{"compound": "6H hexagonal perovskite Ta2SrBa3O9", "system": "ε_biax = +1.6% in the (0001) plane", "method": "GGA-PBEsol", "average electron effective mass [m₀]": 1.14}
{"compound": "BaAg2HfTeS2Se", "space_group": "P1", "method": "EV93", "remark": "doubtful", "average electron effective mass [m₀]": 1.10}
{"compound": "ordered Hg0.4Mg0.6S0.8Se0.2", "space_group": "R3m", "method": "r²SCAN", "average electron effective mass [m₀]": 0.16}
{"compound": "RbBrI6", "space_group": "R-3m", "system": "in the KBrI6 lattice", "method": "GGA-PBEsol", "average electron effective mass [m₀]": 0.22}
{"compound": "4H-GeC", "system": "ε = -4.5% along [0001], all other strain components zero", "method": "LMBJ", "average electron effective mass [m₀]": 0.37}
{"compound": "Mo2AgAlO8", "space_group": "P-3m1", "system": "in the ScAgMo2O8 lattice", "method": "GGA-PBEsol", "average electron effective mass [m₀]": 2.15}
{"compound": "LiAgIn2Se4", "space_group": "I-4", "system": "+2% biaxial strain in the (100) plane, other dimensions held", "method": "r²SCAN", "average electron effective mass [m₀]": 0.15}
{"compound": "In2Al4As5Sb", "space_group": "P3m1", "system": "on the lattice of In2Al4P5Sb", "method": "GGA-PBEsol", "average electron effective mass [m₀]": 0.33}
{"compound": "NiBaSe2O8", "space_group": "R-3", "method": "MS0", "average electron effective mass [m₀]": 0.55}
{"compound": "C6H12N2PdS4", "space_group": "P-1", "system": "-1% biaxial strain in the (100) plane", "method": "r²SCAN+D3(BJ)", "remark": "doubtful", "average electron effective mass [m₀]": 5.33}
{"compound": "C2H4N4", "space_group": "P21/c", "system": "at 1.5 GPa", "method": "DFT-LDA", "average electron effective mass [m₀]": 1.75}
{"compound": "Ba2KO6I", "space_group": "R-3", "system": "uniaxially strained by +0.8% along [11-20]", "method": "r²SCAN", "average electron effective mass [m₀]": 0.62}
{"compound": "C34H16", "space_group": "P2_1/c", "system": "ε_biax = -0.75% in the (001) plane", "method": "PBEsol+D3(BJ)", "average electron effective mass [m₀]": 1.38}
{"compound": "B7N4P3", "space_group": "I-4m2", "method": "GFN1-xTB (tight binding)", "remark": "doubtful", "average electron effective mass [m₀]": 2.03}
{"compound": "ordered MgS0.375Se0.5Te0.125", "space_group": "P4/mmm", "method": "GGA-PBEsol", "average electron effective mass [m₀]": 0.35}
{"compound": "ordered In0.5Al0.5S0.25Te0.75", "space_group": "P3m1", "system": "ε_biax = +2% in the (0001) plane", "method": "PBEsol+D3(BJ)", "average electron effective mass [m₀]": 0.16}
{"compound": "C6H16I2N2Pd", "space_group": "C2/c", "system": "at 2 GPa", "method": "rVV10", "average electron effective mass [m₀]": 1.00}
{"compound": "YbLiO2", "space_group": "R-3m", "method": "GGA-PBEsol", "average electron effective mass [m₀]": 0.76}
{"compound": "CO2-III", "space_group": "Cmce", "method": "r²SCAN+D3(BJ)", "average electron effective mass [m₀]": 0.71}
{"compound": "ordered Pb2MgSe2.5Te0.5", "space_group": "P-3m1", "system": "ε_biax = +1.2% in the (11-20) plane", "method": "r²SCAN", "average electron effective mass [m₀]": 0.27}
{"compound": "CaB2F8", "space_group": "P-3m1", "system": "ε_biax = -0.8% in the (0001) plane", "method": "rev-vdW-DF2", "average electron effective mass [m₀]": 0.73}
{"compound": "FeRb3O4", "space_group": "I4/mmm", "method": "GGA-PBEsol", "remark": "doubtful", "average electron effective mass [m₀]": 2.41}
{"compound": "C3H6N8", "space_group": "P-1", "system": "at 1 GPa", "method": "HSEsol", "average electron effective mass [m₀]": 3.90}
{"compound": "GaAgSeSO8", "space_group": "C2/m", "system": "ordered C2/m structure with 100% unlike-atom pairs", "method": "GGA-PBEsol", "average electron effective mass [m₀]": 0.51}